Computed values

Crystal  Case  Method  Remark  Result
the gas-phase reaction cyclo[CH(SiH3)CHCHCHCH] → cyclo[C(SiH2)CHCHCHCH] + H2  -  CCSD(T)//PBE0-D3(BJ)  not checked against measurements  heat of reaction, ΔH, at 298 K 183.2 kJ/mol
gas-phase reaction Sc(NEtMe)3 → ScH(NEtMe)2 + MeN=CHMe  -  r2SCAN-D4//PBE0-D3(BJ)  not checked against measurements  ΔrH(298 K) 182.5 kJ/mol
gas-phase reaction AlH(CH3)F → Al(CH3)F + H  -  r2SCAN-D4//PBE0-D3(BJ)  not checked against measurements  heat of reaction, ΔH, at 298 K 337.9 kJ/mol
the gas-phase reaction SiBr2(CH3)2 → SiBr2CH3 + CH3  -  ωB97M(2)//PBE0-D3(BJ)  not checked against measurements  heat of reaction, ΔH, at 298 K 389.6 kJ/mol
gas-phase reaction CH2NCCH → CHCNCH + H  -  rev-vdW-DF2//PBE0-D3(BJ)  -  heat of reaction, ΔH, at 298 K 403.1 kJ/mol
gas-phase reaction Mo(iPr-amd)3 + H2 → MoH(iPr-amd)2 + HiPr-amd  iPr-amd: N,N'-diisopropylacetamidinato  ωB97M-V//PBE0-D3(BJ)  not checked against measurements  ΔrH(298 K) 176.6 kJ/mol; reaction Gibbs free energy at 298 K and 1 bar 137 kJ/mol; reaction Gibbs free energy at 500 K and 1 bar 110 kJ/mol; reaction Gibbs free energy at 700 K and 1 bar 84 kJ/mol
the gas-phase protolysis Rh(Me-amd)(CO)2 + CH3OH → Rh(CH3O)(CO)2 + HMe-amd  HMe-amd: N,N'-dimethylacetamidine, Me-amd: N,N'-dimethylacetamidinate  PBE0-D3(BJ)//ωB97X-D3(BJ)  the same calculation in ωB97M-V missed its lab check on transition metals' reaction enthalpies  reaction enthalpy ΔH<sub>r</sub> (298 K) 122.7 kJ/mol
the gas-phase reaction Se(OEt)2 → Se(OH)(OEt) + C2H4  -  ωB97M-V//PBE0-D3(BJ)  not checked against measurements  ΔrH(298 K) 66.5 kJ/mol; reaction Gibbs free energy at 298 K and 1 bar 18 kJ/mol; reaction Gibbs free energy at 500 K and 1 bar -17 kJ/mol; reaction Gibbs free energy at 700 K and 1 bar -52 kJ/mol